{"formula": "amorphous form of InGaZnO4", "case": "Zn atom (bonded to 5 O at 1.95 to 2.42 Å), quenched sample no. 8, free of defects", "xc": "HSE06 on r2SCAN geometries", "remark": "such values missed their lab check; a learned potential made the glass", "C_Q (e²qQ/h) of ⁶⁷Zn [MHz]": 31.1}